gas-phase reaction TiCl(NH2)3 → TiCl(NH2)2 + NH2 by ωB97M(2)//PBE0-D3(BJ) (remark: not checked against measurements) -> bond dissociation enthalpy (BDE) at 298 K 355.0 kJ/mol
reaction [TiF(H2O)5]³⁺ + F⁻ ⇌ [TiF2(H2O)4]²⁺ + H2O in aqueous solution by DLPNO-CCSD(T)/CBS//B3LYP-D4 plus ωB97M-V/SMD solvation with no outer waters (remark: the same calculation in ωB97M-V/SMD missed its lab check; the method's mean absolute error on like measurements is 9.5 log units) -> log10 of the stability constant at 25 °C 37.6
wurtzite aluminum nitride, Cr replacing Al (CrAl), charge state +1, 2 unpaired electrons, free-carrier scattering neglected, defect concentration 1 × 10²⁰ cm⁻³ by r2SCAN + T-matrix and Boltzmann transport (remark: this method missed its lab check on dopants that give free carriers; the defect's scattering is probably a little low; leaves out scattering by the defect's spin or reorientation) -> phonon thermal conductivity normal to the c-axis at 300 K 216 W m⁻¹ K⁻¹, lattice thermal conductivity along the c axis at 300 K 199 W m⁻¹ K⁻¹
isolated system of one neutral lithium atom and one neutral chlorine atom, ΔE = E_pair − ΣE_atom, lowest electronic state identified by scalar-relativistic r2SCAN (remark: not checked against measurements) -> interaction energy at a separation of 0.25 Å 856.4 eV, interaction energy at a separation of 0.3 Å 597.6 eV, interaction energy at a separation of 0.35 Å 425.0 eV, interaction energy at a separation of 0.4 Å 306.5 eV, interaction energy at a separation of 0.45 Å 224.3 eV, interaction energy at a separation of 0.5 Å 166.7 eV
isolated system of one neutral aluminum atom and one neutral technetium atom, head-on impact, CM-frame energies, lowest electronic state obtained by scalar-relativistic CCSD(T) (remark: not checked against measurements) -> classical turning point at 3000 eV 0.3421 Å
H-terminated Si(100)-(2×1) (one H per dimer atom), recoil ejection of Si from the surface, kick along the outward normal to the Si atom, which has 4 Si-Si bonds to the surface and lies 2.61 Å below the highest atom, 1.18 nm² cell at 0 K, one trajectory after a recoil of 12.36 eV by r2SCAN molecular dynamics -> spin moment inside the atomic spheres of the silicon at 55.06 fs 0.00 Bohr magnetons, spin moment inside the atomic spheres of the silicon at 67.73 fs 0.00 Bohr magnetons, spin moment inside the atomic spheres of the silicon at 83.13 fs 0.33 Bohr magnetons, spin moment inside the atomic spheres of the silicon at 105.13 fs 0.47 Bohr magnetons, spin moment inside the atomic spheres of the silicon at 140.33 fs 0.53 Bohr magnetons
originally bare a-InGaZnO4 slab with 3.4 S atoms/nm² substituted on O sites, 1.16 nm^2 surface supercell by r2SCAN+rVV10 (remark: one patch of a glass that a learned potential made) -> q_Ga from Bader analysis before modification, averaged over surface Ga that will bond to 1 added S 1.91 e, ⟨q_Bader⟩ after modification, surface Ga coordinated by 1 added S 1.73 e, mean Ga–O back-bond length before modification, for back bonds that stay intact, surface Ga bonded to 1 of the added S 1.884 Å, final mean length of surviving Ga–O back bonds at surface Ga coordinated by 1 added S 1.880 Å
amorphous In-Ga-Zn oxide (In:Ga:Zn = 2:1:1), In atom (bonded to 5 O; 3.10 Å from the defect) at interstitial H (charge -1; as H on metal; nearest metals Ga at 1.8 Å, In at 2.0 Å, Zn at 2.5 Å, In at 3.1 Å and Ga at 3.2 Å) by DFT-r2SCAN (remark: such values missed their lab check, which had only other elements; a learned potential made the glass; usually not the lowest form at this charge; the sign means little, as η is near 1) -> nuclear quadrupole interaction constant C_Q(¹¹⁵In) -218 MHz, quadrupole asymmetry parameter η 0.99
gas-phase dissociation Si(iBu)F2 → SiF2 + iBu by CCSD(T)//ωB97X-D3(BJ) (remark: not checked against measurements) -> bond strength (BDE, 0 K) 1.63 eV
Si44N62H26 supercell representing amorphous SiN:H with 20 at% H, reaction Si-N + H2O → Si-OH + H-N of one molecule with one Si-N bond, at one 1.79 Å bond picked for a low transition state and for a low product, with the attacked Si bonded to 1 H and 3 N, and the leaving N to 1 H and 2 Si at angles of 109° and 136° to the bond by r2SCAN on r2SCAN+rVV10 geometries (remark: barely checked against measurements; the glass is a bond-switching model; probably about 0.2 eV too low, to judge by coupled cluster on molecules) -> E_act with respect to the molecule's most favorable state next to the bond 0.64 eV
the gas-phase dissociative ionization e⁻ + GaHEt2 → GaHEt + C2H5⁺ + 2 e⁻ by B2GP-PLYP-D3(BJ)//ωB97X-D3(BJ) (remark: not checked against measurements) -> thermochemical threshold Eth(0 K) 11.04 eV
cubic copper in Fm-3m, interstitial P atom (P(i)), other low-energy P position, CN = 7 (Cu), 1.56 Å to the nearest regular Cu lattice site by DFT-r2SCAN (remark: rough, from a coarse k-mesh) -> defect relaxation volume 22.5 Å3
an extra Zn atom in amorphous SiO2 with one OH group to six Si, Fermi level at mid-gap by r2SCAN+rVV10 on r2SCAN geometries (remark: not checked against measurements; the glass is a bond-switching model; no lower charge was tried) -> energetically favoured charge state 0.00 e
CH3CH* → CH2CH* + H* on the Mo/N-terminated β-Mo2N(001) surface by harmonic transition-state theory on r2SCAN+rVV10//rev-vdW-DF2 (remark: the same calculation in rev-vdW-DF2 missed its lab check on barriers) -> decadic logarithm of the forward rate coefficient in s⁻¹ at 200 °C 8.9, decadic logarithm of the forward rate coefficient in s⁻¹ at 300 °C 9.6, decadic logarithm of the forward rate coefficient in s⁻¹ at 400 °C 10.1, base-10 logarithm of the per-site reverse rate constant in s⁻¹ at 300 °C and unit coverages 6.0
SiH3F* → SiH2F* + H* on Ni/Si-terminated NiSi(111) by RPBE//rev-vdW-DF2 (remark: no saddle was found on the path; the reactant is unbound in this method, so this means little) -> activation energy along the proposed path, from the adsorbed reactant 0.21 eV
gas-phase reaction e + Y(SH) → Y⁺ + SH + 2e by CCSD(T)//ωB97X-D3(BJ) (remark: not checked against measurements; a ground state's spin is unsure) -> thermochemical threshold Eth(0 K) 10.05 eV